First-principles data

## MoSi2-type Au2Al in I4/mmm, (101) surface, 15.6 Å film
HSE results
density of states within about 0.2 eV of the Fermi level: 0.194 states/eV per atom

## Mo2V2S7Te in P3m1, neutral S vacancy (site 6 of 7), 36-atom cell
rVV10 results
density of states within about 0.4 eV of the Fermi level: 0.391 states/eV per atom
spin polarisation near the Fermi level: -6.99 %
net spin moment of the cell: 3.716 μB
largest spin moment on one atom: 0.698 μB

## NiAgCu2Al6 in Cm, neutral Ag-on-Al antisite (site 3 of 6), 30-atom cell, from the pure elements
HSE results
remark: doubtful: it includes the strain energy of another functional's geometry
defect formation energy: 0.1 eV

## CrTaC$_{2}$(1 1 0) surface in No. 123, thickness t = 8.6 Å
GGA-PBEsol results
surface energy: 1.6 J/m2

## TaNb$_{2}$W$_{4}$Mo in No. 47, neutral W-on-Mo antisite (WMo), cell size N$_{atoms}$ = 32
GGA-PBEsol results
density of states within about 0.4 eV of the Fermi level: 0.518 states/eV per atom

## CaO$_{2}$ (calcium peroxide), (001) thin film, thickness ≈ 14 Å, Ba substituted for the outermost Ca
HSE results
ionization energy: 2.1 eV

## Pd$_{3}$Ag$_{13}$ in No. 38, Li-for-Pd substitution (LiPd) (next to 11 Ag and 1 Pd), substituted fraction x = 1/6
r²SCAN results
substitution energy: -0.1 eV

## Ru2AlP in Cmcm, (100) surface, 6.1 Å film
r2SCAN+rVV10 results
remark: doubtful
density of states within about 0.2 eV of the Fermi level: 0.601 states/eV per atom

## ZnReF$_{6}$(11-20) surface in No. 148, thickness t = 12.9 Å
HISS results
largest spin moment on one atom: 1.851 μB

## AgC$_{4}$N$_{3}$ (silver tricyanomethanide) in No. 46
DD-RSH-CAM results
computed widest gap near the Fermi level: 6.257 eV
computed gap between filled and empty levels: 6.257 eV

## WMoC$_{2}$ in No. 44
GGA-PBEsol results
volume: 10 Å³/atom

## BaCoO$_{2}$(10-10) surface in No. 152, thickness t = 11.5 Å
HSE results
net moment: 0.8 μB/atom

## K$_{4}$Cu$_{2}$SbBi in No. 38
PBEsol+U results
volume: 32 Å³/atom

## Au$_{5}$Zn$_{2}$Ga$_{2}$, (001) thin film, ≈10-Å-thick layer with the outermost Au substituted by Ag, indices in the ordered crystal's lattice basis
r²SCAN results
work function: 4.2 eV

## Y$_{2}$Pd$_{6}$B(0001) surface in No. 166, thickness t = 13.9 Å
GGA-PBEsol results
work function: 4.4 eV

## La$_{9}$AlSn$_{2}$ in No. 123, neutral Al-on-Sn antisite (AlSn), cell size N$_{atoms}$ = 24
BLYP results
density of states within about 0.4 eV of the Fermi level: 1.232 states/eV per atom